Computed values

r²SCAN predicts that Y4RhS3 (space group Cmmm) has a reflectivity at 450 nm of 37 %, a reflectivity at 550 nm of 36 %, a reflectivity at 633 nm of 26 % and a reflectivity at 650 nm of 25 %.
r2SCAN+rVV10 gives SnIn9Te6 (space group I4/m) a reflectivity at 450 nm of 61 %, a reflectivity at 550 nm of 63 %, a reflectivity at 633 nm of 63 % and a reflectivity at 650 nm of 63 %.
r²SCAN gives Cu2PdMgSc4 (space group R-3m) a reflectivity at 450 nm of 41 %, a reflectivity at 550 nm of 47 %, a reflectivity at 633 nm of 49 % and a reflectivity at 650 nm of 49 %.
r2SCAN+rVV10 predicts that La6SbAs3S2 (space group C2/m) has a reflectivity at 450 nm of 30 %, a reflectivity at 550 nm of 29 %, a reflectivity at 633 nm of 27 % and a reflectivity at 650 nm of 27 %.
r²SCAN predicts that Pd5Cu4Ga (space group P4/mmm) has a reflectivity at 450 nm of 55 %, a reflectivity at 550 nm of 61 %, a reflectivity at 633 nm of 65 % and a reflectivity at 650 nm of 66 %.
r²SCAN predicts that Y2AuZn (space group Pm) has a reflectivity at 450 nm of 44 %, a reflectivity at 550 nm of 59 %, a reflectivity at 633 nm of 59 % and a reflectivity at 650 nm of 60 %.
r²SCAN predicts that InNi4Ca (space group F-43m) has a reflectivity at 450 nm of 43 %, a reflectivity at 550 nm of 61 %, a reflectivity at 633 nm of 70 % and a reflectivity at 650 nm of 71 %.
r²SCAN gives ordered PdSn0.75Si0.25 (space group Pm) a reflectivity at 450 nm of 57 %, a reflectivity at 550 nm of 58 %, a reflectivity at 633 nm of 59 % and a reflectivity at 650 nm of 58 %.
r²SCAN predicts that AuPdLa2Ge2 (space group P-6m2) has a reflectivity at 450 nm of 38 %, a reflectivity at 550 nm of 31 %, a reflectivity at 633 nm of 50 % and a reflectivity at 650 nm of 54 %.
r2SCAN+rVV10 gives Bi4Cd2YbSr (space group I4mm) a reflectivity at 450 nm of 56 %, a reflectivity at 550 nm of 48 %, a reflectivity at 633 nm of 45 % and a reflectivity at 650 nm of 45 %.
r²SCAN gives AuAg3Sc4 (space group P4/mmm) a reflectivity at 450 nm of 36 %, a reflectivity at 550 nm of 30 %, a reflectivity at 633 nm of 44 % and a reflectivity at 650 nm of 48 %.
r²SCAN gives Zr3Co2NiAl3 (space group P-62m) a reflectivity at 450 nm of 56 %, a reflectivity at 550 nm of 61 %, a reflectivity at 633 nm of 60 % and a reflectivity at 650 nm of 59 %.
r²SCAN gives Pd2CuGa6 (space group P-3m1) a reflectivity at 450 nm of 67 %, a reflectivity at 550 nm of 59 %, a reflectivity at 633 nm of 69 % and a reflectivity at 650 nm of 71 %.
r²SCAN predicts that RhNi2Ti2 (space group P4/mbm) has a reflectivity at 450 nm of 59 %, a reflectivity at 550 nm of 54 %, a reflectivity at 633 nm of 51 % and a reflectivity at 650 nm of 51 %.
r²SCAN gives Sn7Y2La (space group Cmmm) a reflectivity at 450 nm of 65 %, a reflectivity at 550 nm of 66 %, a reflectivity at 633 nm of 66 % and a reflectivity at 650 nm of 67 %.
r²SCAN gives Ti4Mn3Ir (space group Pmmm) a reflectivity at 450 nm of 52 %, a reflectivity at 550 nm of 52 %, a reflectivity at 633 nm of 54 % and a reflectivity at 650 nm of 54 %.
r²SCAN predicts that Ga4AuIrY2 (space group Amm2) has a reflectivity at 450 nm of 47 %, a reflectivity at 550 nm of 52 %, a reflectivity at 633 nm of 53 % and a reflectivity at 650 nm of 52 %.
r²SCAN predicts that Sn2Au3La (space group Immm) has a reflectivity at 450 nm of 54 %, a reflectivity at 550 nm of 61 %, a reflectivity at 633 nm of 67 % and a reflectivity at 650 nm of 68 %.
r²SCAN gives Rh3ZrSi2 (space group C2/m) a reflectivity at 450 nm of 49 %, a reflectivity at 550 nm of 53 %, a reflectivity at 633 nm of 54 % and a reflectivity at 650 nm of 54 %.
r²SCAN predicts that Al4IrLa (space group Pmma) has a reflectivity at 450 nm of 56 %, a reflectivity at 550 nm of 57 %, a reflectivity at 633 nm of 57 % and a reflectivity at 650 nm of 58 %.
r²SCAN predicts that Ga4IrCa (space group Pmma) has a reflectivity at 450 nm of 60 %, a reflectivity at 550 nm of 56 %, a reflectivity at 633 nm of 55 % and a reflectivity at 650 nm of 54 %.
r²SCAN gives Ca3Mg9Pd2 (space group Immm) a reflectivity at 450 nm of 69 %, a reflectivity at 550 nm of 78 %, a reflectivity at 633 nm of 81 % and a reflectivity at 650 nm of 82 %.
r2SCAN+rVV10 predicts that PdBiSb (space group F-43m) has a reflectivity at 450 nm of 69 %, a reflectivity at 550 nm of 65 %, a reflectivity at 633 nm of 58 % and a reflectivity at 650 nm of 61 %.
r²SCAN predicts that AuPdSc2 (space group P4/mmm) has a reflectivity at 450 nm of 21 %, a reflectivity at 550 nm of 36 %, a reflectivity at 633 nm of 54 % and a reflectivity at 650 nm of 58 %.